Calculated properties

crystal  symmetry  case  functional  result
ZrGeO4  Cmmm  -0.75% uniaxial strain along [100]  SevenNet-l3i5 (machine-learned potential)  strain energy per atom 0.615 meV/atom; uniaxial stress (+ tensile, − compressive) -2.278 GPa
Ba2Ni2Pt  P-3m1  -  LDA  enthalpy of formation -0.32 eV/atom
HgSnBiSb  I212121, orthorhombic  -  GGA-PBEsol  density of states within about 0.2 eV of the Fermi energy 0.122 states/eV per atom
InAlPSb  Pmm2  at 1 GPa  r²SCAN  calculated smallest direct gap 0.651 eV